Computed values

r2SCAN+rVV10 shifted to the HSE06 gap run on rhombohedral Tl6SnCl8 in R-3 finished: ordinary refractive index at 589 nm = 2.22, refractive index at 589 nm for light polarized along c = 2.24
r2SCAN+rVV10 shifted to the HSE06 gap run on monoclinic C10H14O3 in P21 finished: refractive index at 589 nm for light polarized along b = 1.57, n(589 nm) at 37° from c = 1.69, real part of the refractive index at 589 nm with the electric field 50° off the a axis = 1.81
r2SCAN shifted to the HSE06 gap run on trigonal Sc2O2Se in P-3m1 finished: ordinary refractive index at 589 nm = 2.65, refractive index at 589 nm for light polarized along c = 2.71
r2SCAN shifted to the HSE06 gap run on monoclinic TlCuF5 in C2/c finished: n(589 nm) at 6° from the b axis = 1.63, n(589 nm) at 6° from c = 1.67, refractive index n at 589 nm for polarisation normal to (100) = 1.97
r2SCAN+rVV10 shifted to the HSE06 gap run on monoclinic CaGa6Se10 in C2 finished: real part of the refractive index at 589 nm with the electric field 36° off the a axis = 2.66, refractive index at 589 nm for light polarized along b = 2.67, n(589 nm) at 36° from c = 2.69
r2SCAN+U shifted to the HSE06 gap run on monoclinic CuV5O12 in C2 finished: n(589 nm) at 6° from c = 2.48, refractive index at 589 nm for light polarized along b = 2.75, refractive index nearly perpendicular to (100) at a wavelength of 589 nm = 2.94
r2SCAN shifted to the HSE06 gap run on RbMgPO4 in Pna21 finished: n (E ∥ a, λ = 589 nm) = 1.53, refractive index at 589 nm for light polarized along b = 1.52, refractive index at 589 nm for light polarized along c = 1.52
r2SCAN shifted to the HSE06 gap run on triclinic CuRuO(AsO4) in P-1 finished: real part of the refractive index at 589 nm with the electric field 35° off the a axis = 1.51, n(589 nm) at 54° from the b axis = 2.48, n(589 nm) at 3° from c = 3.93
r2SCAN+rVV10 shifted to the HSE06 gap run on triclinic RbKSiOSeS in P-1 finished: real part of the refractive index at 589 nm with the electric field 33° off the a axis = 1.79, n(589 nm) at 40° from c = 1.84, n(589 nm) at 37° from the b axis = 2.01
r2SCAN shifted to the HSE06 gap run on tetragonal Zn2AsCl in I-42d finished: ordinary refractive index at 589 nm = 2.58, refractive index at 589 nm for light polarized along c = 2.74
r2SCAN shifted to the HSE06 gap run on rhombohedral Na4GaRh3S8 in R-3m finished: ordinary refractive index at 589 nm = 3.26, refractive index at 589 nm for light polarized along c = 2.73
r2SCAN shifted to the HSE06 gap run on monoclinic NaLi3Np2S6 in C2/m finished: n(589 nm) at 16° from c = 2.48, n(589 nm) at 17° from the b axis = 2.66, real part of the refractive index at 589 nm with the electric field 33° off the a axis = 2.79
r2SCAN+rVV10 shifted to the HSE06 gap run on triclinic C26H36N4O8Zn in P-1 finished: n(589 nm) at 30° from the b axis = 1.61, real part of the refractive index at 589 nm with the electric field 50° off the a axis = 1.72, n(589 nm) at 36° from c = 1.83
r2SCAN+rVV10 shifted to the HSE06 gap run on orthorhombic FrB3H8 in Cmcm finished: n (E ∥ a, λ = 589 nm) = 1.63, refractive index at 589 nm for light polarized along b = 1.67, refractive index at 589 nm for light polarized along c = 1.70
r2SCAN shifted to the HSE06 gap run on monoclinic SrCu(TeO3)2 in C2/c finished: real part of the refractive index at 589 nm with the electric field 39° off the a axis = 1.83, n(589 nm) at 39° from c = 1.97, refractive index at 589 nm for light polarized along b = 1.99
r2SCAN+rVV10 shifted to the HSE06 gap run on orthorhombic C3H7MgNO7 in P212121 finished: n (E ∥ a, λ = 589 nm) = 1.55, refractive index at 589 nm for light polarized along b = 1.55, refractive index at 589 nm for light polarized along c = 1.49
r2SCAN shifted to the HSE06 gap run on monoclinic KGaTi2O6 in C2/c finished: n(589 nm) at 31° from c = 1.84, refractive index at 589 nm for light polarized along b = 1.88, real part of the refractive index at 589 nm with the electric field 53° off the a axis = 1.90
r2SCAN shifted to the HSE06 gap run on trigonal Cs2NpF6 in P-3m1 finished: ordinary refractive index at 589 nm = 1.53, refractive index at 589 nm for light polarized along c = 1.51
r2SCAN shifted to the HSE06 gap run on orthorhombic CsAuO2 in Cmcm finished: n (E ∥ a, λ = 589 nm) = 1.65, refractive index at 589 nm for light polarized along b = 1.94, refractive index at 589 nm for light polarized along c = 2.09
r2SCAN shifted to the HSE06 gap run on RbGaMo2O8 in P-3m1 finished: ordinary refractive index at 589 nm = 1.86, refractive index at 589 nm for light polarized along c = 1.89
r2SCAN+rVV10 shifted to the HSE06 gap run on monoclinic Na2SnSe3 in P21/c finished: refractive index at 589 nm nearly normal to the ab plane = 2.49, real part of the refractive index at 589 nm with the electric field 4° off the a axis = 2.60, refractive index at 589 nm for light polarized along b = 2.61
r2SCAN+rVV10 shifted to the HSE06 gap run on orthorhombic Ba2MgSbAs in Cmc21 finished: n (E ∥ a, λ = 589 nm) = 3.85, refractive index at 589 nm for light polarized along b = 3.62, refractive index at 589 nm for light polarized along c = 3.66
r2SCAN+rVV10 shifted to the HSE06 gap run on C14H14N4O3S in P21 finished: n(589 nm) at 32° from c = 1.60, real part of the refractive index at 589 nm with the electric field 39° off the a axis = 1.93, refractive index at 589 nm for light polarized along b = 1.97
r2SCAN+U+rVV10 shifted to the HSE06 gap run on monoclinic TlCoVCl6 in C2 finished: real part of the refractive index at 589 nm with the electric field 33° off the a axis = 1.92, refractive index at 589 nm for light polarized along b = 1.95, n(589 nm) at 34° from c = 1.98
r2SCAN shifted to the HSE06 gap run on monoclinic KLiCeO3 in P21/m finished: n(589 nm) at 34° from c = 1.73, refractive index at 589 nm for light polarized along b = 1.93, real part of the refractive index at 589 nm with the electric field 48° off the a axis = 1.94
r2SCAN shifted to the HSE06 gap run on SrC2-II in C2/c finished: real part of the refractive index at 589 nm with the electric field 10° off the a axis = 1.80, n(589 nm) at 27° from c = 1.93, refractive index at 589 nm for light polarized along b = 1.96
r2SCAN+rVV10 shifted to the HSE06 gap run on rhombohedral As2Se2S in R-3m finished: ordinary refractive index at 589 nm = 7.14, refractive index at 589 nm for light polarized along c = 5.60; vs expt.: As2Se2S (amorphous): refractive index 2.7 (at 1550 nm)
r2SCAN+rVV10 shifted to the HSE06 gap run on rhombohedral Ge2TeI2 in R-3m finished: ordinary refractive index at 589 nm = 5.35, refractive index at 589 nm for light polarized along c = 4.60
r2SCAN+rVV10 shifted to the HSE06 gap run on monoclinic Na3PuCl8 in P2 finished: n(589 nm) at 27° from c = 1.71, refractive index at 589 nm for light polarized along b = 1.73, real part of the refractive index at 589 nm with the electric field 54° off the a axis = 1.88
r2SCAN shifted to the HSE06 gap run on triclinic RbPTeO5 in P-1 finished: n(589 nm) at 22° from c = 1.67, refractive index nearly perpendicular to (100) at a wavelength of 589 nm = 1.80, n(589 nm) at 48° from the b axis = 1.83
r2SCAN shifted to the HSE06 gap run on orthorhombic PdP2O6 in Pmna finished: n (E ∥ a, λ = 589 nm) = 1.76, refractive index at 589 nm for light polarized along b = 1.75, refractive index at 589 nm for light polarized along c = 1.64
r2SCAN+U shifted to the HSE06 gap run on triclinic CaMn2Cm2Ti2O12 in P1 finished: n(589 nm) at 49° from the b axis = 2.49, n(589 nm) at 31° from c = 2.51, n(589 nm) at 42° from the b axis = 2.53